Computed values

According to harmonic transition-state theory on r²SCAN+rVV10//rev-vdW-DF2, ring cleavage of surface-bound cyclo[CCCH₂CHCCCHCH] to give the open-chain species CCH₂CHCCCHCHC* on Ir(100) (remark: the same calculation in rev-vdW-DF2 missed its lab check on barriers) has a log10 of the forward rate constant in s⁻¹ (200 °C) of -0.1, a log10 of the forward rate constant in s⁻¹ (300 °C) of 2.3, a log10 of the forward rate constant in s⁻¹ (400 °C) of 4.0 and a log10 of the backward rate constant in s⁻¹ (300 °C) of -6.4. At the harmonic transition-state theory on rev-vdW-DF2 level, the surface reaction CHCHCCHO(ads) + O(ads) → CHCHCCO(ads) + OH(ads) on Rh(100) (remark: this method missed its lab check on barriers) shows a log10 of the forward rate constant in s⁻¹ (200 °C, per site at unit coverages) of -2.2, a log10 of the forward rate constant in s⁻¹ (300 °C, per site at unit coverages) of 0.5, a log10 of the forward rate constant in s⁻¹ (400 °C, per site at unit coverages) of 2.3 and a log10 of the backward rate constant in s⁻¹ (300 °C, per site at unit coverages) of 0.8. At the harmonic transition-state theory on rev-vdW-DF2 level, the reaction Ru(chd)(CO)3* → Ru(chd)(CO)2* + CO* on Ru(10-15) precovered with 5.9 CO per nm² (1.69 nm² cell, chd: 1,3-cyclohexadiene) (remark: this method missed its lab check on clean surfaces' barriers; may be too fast, as any rise to the separated fragments isn't counted) shows a log10 of the forward rate constant in s⁻¹ (200 °C) of 11.8, a log10 of the forward rate constant in s⁻¹ (300 °C) of 12.0 and a log10 of the forward rate constant in s⁻¹ (400 °C) of 12.2. According to harmonic transition-state theory on rev-vdW-DF2, the reaction MoO2(acac)2* → MoO2(acac)* + acac* on Mo(110) precovered with 24.0 B per nm² (1.75 nm² cell, acac: acetylacetonate) (remark: this method missed its lab check on clean surfaces' barriers; a ligand has nearly left the adsorbed molecule; the search may have missed a lower arrangement of the layer; the saddle is mainly another motion than the bond's breaking; may be too fast, as any rise to the separated fragments isn't counted) has a log10 of the forward rate constant in s⁻¹ (200 °C) of 0.5, a log10 of the forward rate constant in s⁻¹ (300 °C) of 2.8 and a log10 of the forward rate constant in s⁻¹ (400 °C) of 4.4.